The reaction O-[C3H9Si]* + Mn(iPr-amd)2 → O-Mn(iPr-amd)* + [C3H9Si]iPr-amd (Mn(iPr-amd)2 = bis(N,N'-diisopropylacetamidinato)manganese) at a full inhibitor layer of (dimethylamino)trimethylsilane (bound by SiMe3(NMe2) + H* → SiC3H9* + C2H7N; 0.7 per nm²) on methylated amorphous SiO2 (a model of SiOCH), with 2.8 Si-CH3 and 1.4 OH per nm² (1.45 nm² cell, gas at 10 Pa) was studied in transition-state theory on r2SCAN+rVV10 (remark: not checked against measurements; one patch of a glass that a learned potential made; the slab may have a lower form; with estimated vibrations), where its log10 of the prefactor of the reaction from the adsorbed state in s⁻¹ (250 °C) equals 9.3 and its log10 of the rate constant of the reaction from the adsorbed state in s⁻¹ (250 °C) equals -11.2.

The reaction Hf(NMe2)4 → Hf(NMe2)3* + NMe2* (Hf(NMe2)4 = tetrakis(dimethylamido)hafnium) at a full inhibitor layer of 1-octanethiol (bound by OctSH → C8H17S* + ½ H2; 5.7 per nm²), less one molecule per cell, on bare Ru(0001) (1.57 nm² cell, gas at 10 Pa) was studied in transition-state theory on r2SCAN+rVV10 (remark: not checked against measurements; from a constrained structure, not a true saddle; the inhibitors move aside, over an unknown barrier; the reference layer relaxed to a lower form; with estimated vibrations), where its log10 of the prefactor of the reaction from the adsorbed state in s⁻¹ (250 °C) equals 8.6 and its log10 of the rate constant of the reaction from the adsorbed state in s⁻¹ (250 °C) equals -38.1.

Within r2SCAN+rVV10, the reaction O-[C3H9Si]* + ZnEt2 → O-ZnEt* + [C3H9Si]Et (ZnEt2 = diethylzinc) at a full inhibitor layer of (dimethylamino)trimethylsilane (bound by SiMe3(NMe2) + H* → SiC3H9* + C2H7N; 2.5 per nm²) on amorphous HfO₂ surface bearing 6.7 OH groups per nm² (1.19 nm² supercell) (remark: one patch of a glass that a learned potential made) is found to have a reacting Si-C distance at the transition state of 2.17 Å, a reacting Zn-O distance at the transition state of 2.12 Å, a reacting Si-O distance at the transition state of 1.84 Å and a reacting Zn-C distance at the transition state of 2.31 Å.

Within transition-state theory on rev-vdW-DF2//r2SCAN+rVV10, the reaction Hf(MeCp)2Me2 → Hf(MeCp)2Me* + Me* (Hf(MeCp)2Me2 = dimethylbis(methylcyclopentadienyl)hafnium) at a full inhibitor layer of butanethiol (bound by BuSH → C4H9S* + ½ H2; 6.1 per nm²) on clean Cu(111) (10 Pa gas pressure, 1.48 nm² cell) (remark: not checked against measurements; a higher saddle may lie on the way; a product has no bond to the surface, and might desorb; a surface atom is drawn up, over an unknown barrier; from a constrained structure, not a true saddle; the product can fall back, so it assumes a further step that takes 1 s; the top may be a constrained point on the way into the layer; with estimated vibrations) is found to have a log10 of the net rate per site in s⁻¹, ignoring competing reactions (150 °C) of -39.0, a log10 of the net rate per site in s⁻¹, ignoring competing reactions (250 °C) of -33.1 and a log10 of the net rate per site in s⁻¹, ignoring competing reactions (350 °C) of -30.0.

The reaction MoO2Br* + H2 → MoHOBr(OH)* on O-terminated TiN(111) (a complete O layer on the sites of the next N layer, H on a third of the O) carrying the product of O-H* + MoO₂Br₂ → O-MoO₂Br* + HBr (10 Pa gas pressure, 0.93 nm² cell) was studied in transition-state theory on r2SCAN+rVV10 (remark: not checked against measurements; a higher saddle may lie on the way; other bonds change too; the product can fall back, so it assumes a further step that takes 1 s; the reference surface relaxed to a lower form), where its log10 of the net rate per site in s⁻¹, ignoring competing reactions (150 °C) equals -13.7, its log10 of the net rate per site in s⁻¹, ignoring competing reactions (250 °C) equals -13.1, its log10 of the net rate per site in s⁻¹, ignoring competing reactions (350 °C) equals -12.7 and its log10 of the net rate per site in s⁻¹, ignoring competing reactions (450 °C) equals -12.4.

The reaction [C4H10O3P]H* + MoF6 → [C4H10O3P]MoF5* + HF at a full inhibitor layer of butylphosphonic acid (bound by BuPO3H2 → PC4H10O3* + ½ H2; 5.4 per nm²) on clean W(110) (1.48 nm² supercell) was studied in r2SCAN+rVV10 (remark: not checked against measurements; an unconfirmed saddle; its electronic state is in doubt; the adsorbed precursor is ionized, so this holds only at about one per cell), where its activation barrier (from the adsorbed state) equals 1.09 eV.